Computed values

PET-OMat-S (machine-learned potential) gives Hg incorporated on the Zn sublattice (HgZn) (site 2 of 2) in Ba$_{2}$Zn$_{2}$PAsO [Cm] (1 in every 8 substituted) a substitution energy of 1.1 eV.
hybrid DFT (HSE06) predicts that Y incorporated on the Hf sublattice (YHf) in tetragonal SrHfO$_{3}$ [I4/mcm] (1 in every 6 substituted) (remark: doubtful: it includes the strain energy of another functional's geometry) has a substitution energy of 4.2 eV.
LAK gives Bi incorporated on the Sn sublattice (BiSn) (site 2 of 2) in ordered Sn$_{0.25}$Si$_{0.25}$Ge$_{0.5}$ [R3m] (1 in every 8 substituted) (remark: doubtful: it includes the strain energy of another functional's geometry) a substitution energy of 1.1 eV.
DFT (PBEsol) gives Au incorporated on the Zn sublattice (AuZn) in chalcopyrite ZnSiAs$_{2}$ (1 in every 16 substituted) a substitution energy of 1.2 eV.
r2SCAN+rVV10 predicts that vanadium incorporated on the Si sublattice in monoclinic La$_{2}$SiO$_{5}$ (1 in every 4 substituted) (remark: doubtful: it includes the strain energy of another functional's geometry) has a substitution energy of 1.9 eV.
MS1 gives Cu substituting for Au in BaAgAuS2 [C2/m] (1 in 6) (remark: doubtful: it includes the strain energy of another functional's geometry) a substitution energy of -0.1 eV.
PET-MAD-S 1.6 (machine-learned potential) gives Li incorporated on the Ag sublattice (LiAg) in SrAgZn$_{2}$In [C2] (1 in every 5 substituted) a substitution energy of 0.1 eV.
DFT (PBEsol) predicts that Pb incorporated on the In sublattice (PbIn) (next to 2 P and 2 Te) in AgIn$_{3}$P$_{2}$Te$_{2}$ [P$\bar{4}$m2] (1 in every 12 substituted) has a substitution energy of 1.1 eV.
DFT (r2SCAN) gives Re incorporated on the Ti sublattice (ReTi) in hexagonal TiB$_{2}$ (1 in every 8 substituted) a substitution energy of 3.3 eV.
vdW-DF2 predicts that Mo incorporated on the Ti sublattice (MoTi) in Ti$_{3}$IrPdIn$_{3}$ [P$\bar{6}$] (1 in every 9 substituted) (remark: doubtful: it includes the strain energy of another functional's geometry) has a substitution energy of 1.5 eV.
MACE-MPA-0 (machine-learned potential) gives Bi incorporated on the Cu sublattice (BiCu) in CuMnBr$_{6}$ [C2/m] (1 in every 4 substituted) (remark: doubtful: it includes the strain energy of another functional's geometry) a substitution energy of -2.1 eV.
r2SCAN+D3(BJ)-ATM predicts that P incorporated on the Sb sublattice (PSb) in ordered AlAs$_{0.2}$Sb$_{0.8}$ [I$\bar{4}$] (1 in every 16 substituted) has a substitution energy of -0.7 eV.
MACE-MPA-0 (machine-learned potential) gives Mo incorporated on the Nb sublattice (Mo$_{\mathrm{Nb}}$) (14-fold site) in Ta$_{4}$Nb$_{3}$V [P4/mmm] (1 in every 12 substituted) a substitution energy of -0.3 eV.
BEEF-vdW gives B incorporated on the O sublattice (BO) (5-fold site) in Ca$_{5}$Ir$_{3}$O$_{12}$ [P$\bar{6}$2m] (1 in every 24 substituted) (remark: doubtful: it includes the strain energy of another functional's geometry) a substitution energy of 6.0 eV.
DFT (PBEsol) gives a Si substitutional (SiNi) in hcp Ni (1 in every 36 substituted) a substitution energy of -1.9 eV.
PET-OMat-S (machine-learned potential) predicts that Fe incorporated on the Pt sublattice (FePt) (site 3 of 3) in Y$_{2}$TaPt$_{4}$Ge$_{3}$ [C222] (1 in every 12 substituted) has a substitution energy of 1.1 eV.